DFT results

With r²SCAN's bands fitted to HSE06's (with spin-orbit coupling), we obtain for HgRa₂Sn (space group No. 225) (temperature: 600, bands: hse06, carriers: holes, doping: 19) an input bandgap (HSE06+SOC) of 0.28 eV.

Calculations on BiCaTe₄ (space group No. 164) (temperature: 600, bands: hse06, carriers: holes, doping: 19) with r²SCAN's bands fitted to HSE06's (with spin-orbit coupling) yield an input bandgap (HSE06+SOC) of 0.38 eV.

With r²SCAN's bands fitted to HSE06's (with spin-orbit coupling), we obtain for AsLaSe (space group No. 62) (temperature: 600, bands: hse06, carriers: holes, doping: 19) an input bandgap (HSE06+SOC) of 0.91 eV.

Calculations on mercury sulfide (space group No. 15) (temperature: 900, bands: hse06, carriers: electrons, doping: 19) with r²SCAN's bands fitted to HSE06's (with spin-orbit coupling) yield an input bandgap (HSE06+SOC) of 2.30 eV.

Calculations on AsGeTe₃ (space group No. 148) (temperature: 600, bands: hse06, carriers: holes, doping: 19) with r²SCAN's bands fitted to HSE06's (with spin-orbit coupling) yield an input bandgap (HSE06+SOC) of 1.40 eV.

With r²SCAN's bands fitted to HSE06's (with spin-orbit coupling), we obtain for indium monosulfide (space group No. 194) (temperature: 900, bands: hse06, carriers: holes, doping: 19) an input bandgap (HSE06+SOC) of 1.76 eV.

Calculations on CaSc2Se4 (space group P2/m) with r²SCAN's bands fitted to HSE06's (with spin-orbit coupling) yield an input bandgap (HSE06+SOC) of 1.42 eV.

With r²SCAN's bands fitted to HSE06's (with spin-orbit coupling), we obtain for Cu3AuO2 (space group I4132) (temperature: 600, bands: hse06, carriers: electrons, doping: 19) an input bandgap (HSE06+SOC) of 1.54 eV.